Simulation summary

At the SevenNet-l3i5 (machine-learned potential) level, Mo substituting for Cr in CrCo7 in Fm-3m (1 in 4) shows a substitution energy of 0.18 eV.
At the r2SCAN level, the (110) surface of Sn in Pa-3 (8.5 Å film) shows a density of states within about 0.2 eV of the Fermi level of 0.454 states/eV per atom.
At the r2SCAN+SOC level, the (100) surface of TaPt5 in C2/m (12.6 Å film) shows a calculated band gap of 0.00 eV.
According to r2SCAN+rVV10, a HfNi4P2(001) slab in P4_2/mnm (7.1 Å film) has a surface energy of 2.41 J/m2.
At the HSE06 level, the (110) surface of TiAuAl in I4mm (10.4 Å film) shows a work function of 4.33 eV.
According to HSE06, a SrPb2F6(100) slab in Immm (8.3 Å film) has an ionization potential of 7.20 eV.
According to vdW-DF-C09, a (100)-oriented slab of Pt2Pd2Sn (about 9 Å thick ({100} on the underlying tetragonal axes), with Co for the outermost Pd) has a work function of 4.50 eV.
At the rev-vdW-DF2 level, a (010) film of Al2Cu (about 8 Å thick ({110} on the underlying cubic axes), with Ni for the outermost Cu) shows a density of states within about 0.2 eV of the Fermi level of 0.365 states/eV per atom.
According to r2SCAN, Pt incorporated on the Ir sublattice in BaIr2Ga9 in P6/mmm (1 in 4) has a density of states within about 0.4 eV of the Fermi level of 0.177 states/eV per atom.
According to TM, Sc3Pd2Cu in P4/mmm (remark: doubtful: it includes the strain energy of another functional's geometry) has a formation energy of -0.61 eV/atom.
At the r2SCAN+rVV10 level, the neutral S vacancy (site 3 of 3) in NbW3S3Se5 in Pm (24-atom cell) shows a density of states within about 0.4 eV of the Fermi level of 0.282 states/eV per atom.
At the PET-OMAD-S (machine-learned potential) level, a neutral Mo vacancy (site 1 of 3) in TaMo3Se7Te in P3m1 (36-atom cell, from the pure elements) (remark: doubtful: it includes the strain energy of another functional's geometry) shows a formation energy of 3.53 eV.
At the r2SCAN level, Au incorporated on the Pt sublattice in Mg2PtPd in Cmmm (1 in 8) shows a substitution energy of 0.79 eV.
According to r2SCAN, Si substituting for P (next to 4 In) in In4GaP4As in I-4m2 (1 in 12) has a calculated widest gap near the Fermi level of 0.804 eV and a calculated gap between filled and empty levels of 0.000 eV.
At the r2SCAN level, I incorporated on the Se sublattice (next to 1 Ca and 3 Mo) in Chevrel phase CaMo6Se8 (1 in 16) shows a lattice constant a of 9.635 Å, a lattice constant c of 12.06 Å, a mean distance from the doped site to its 4 nearest neighbours of 2.785 Å and a change in volume per atom of 1.740 %.
At the LDA level, a (110) film of InP (about 10 Å thick, with Sb for the outermost P) shows an electron affinity of 4.20 eV.
At the PET-MAD-S 1.6 (machine-learned potential) level, Ga2Al10AsP7Sb4 in Cm shows a volume of 23.5 Å³/atom.
According to BEEF-vdW, a Co5Ni(10-10) slab in P-62m (3.7 Å film) has a magnetic moment of 1.67 μB/atom.
At the r2SCAN+rVV10 level, Ta6Cr5Mn in Immm shows a volume of 14.4 Å³/atom.
At the HSE06 level, Pt incorporated on the Ni sublattice in Ti2MnIr2NiAl2 in P-4m2 (1 in 4) shows a density of states within about 0.4 eV of the Fermi level of 0.215 states/eV per atom.
According to r2SCAN, Pb substituting for Ga in W3Ga in Pm-3n (1 in 8) has a substitution energy of 3.15 eV.
At the HSE06 level, Fe incorporated on the Pd sublattice in PtPd6Ag in Fm-3m (1 in 24) (remark: doubtful) shows a net spin moment of the cell of 14.34 μB.
At the HSE06 level, the neutral Ge vacancy in BeAcGeH in P3m1 (36-atom cell) shows a calculated widest gap near the Fermi level of 0.650 eV and a calculated gap between filled and empty levels of 0.000 eV.
According to r2SCAN+SOC, HfTi5Ga6 in Immm has a density of states within about 0.4 eV of the Fermi level of 0.645 states/eV per atom.
At the PBEsol level, CrPt5 in P-62m shows a density of states within about 0.4 eV of the Fermi level of 1.320 states/eV per atom, a spin polarisation near the Fermi level of 43.47 % and a largest spin moment on one atom of 2.312 μB.
According to PET-OMat-S (machine-learned potential), Ag incorporated on the Au sublattice in YPtAuIn in F-43m (1 in 8) has a substitution energy of 0.52 eV.
According to r2SCAN, the neutral Sr vacancy in SrAu4Sb in F-43m (24-atom cell) has a mean outward shift of the defect site's first shell of neighbours of -0.146 Å and a largest shift of a host atom of 0.403 Å.
According to PBEsol, a MnAu2Zn(110) slab in Fm-3m (8.9 Å film) has a magnetic moment of 1.04 μB/atom.
At the rev-vdW-DF2 level, Nb incorporated on the Ta sublattice (next to 8 Co and 4 Ru) in Ta2Ru3Co3 in P-4m2 (1 in 8) shows a density of states within about 0.4 eV of the Fermi level of 1.104 states/eV per atom.
According to PBEsol, an AlBP2(100) slab in Pmn2_1 (12.1 Å film) has an ionization potential of 5.22 eV.
According to HSE06, Ni substituting for Co (next to 4 Al, 4 Co and 4 W) in TiWCo3Al3 in P-4m2 (1 in 12) (remark: doubtful: it includes the strain energy of another functional's geometry) has a substitution energy of -0.05 eV.
According to HISS, a SrRhCoSi2(100) slab in I-4m2 (6.0 Å film) (remark: doubtful) has a density of states within about 0.2 eV of the Fermi level of 0.399 states/eV per atom.